{"compound": "Co₂Fe₇Zr₂Hf", "space_group": "C2, #5", "method": "r²SCAN", "average distance from Co to its 6 nearest neighbors [angstrom]": 2.453, "average distance from Fe to its 6 nearest neighbors [angstrom]": 2.456}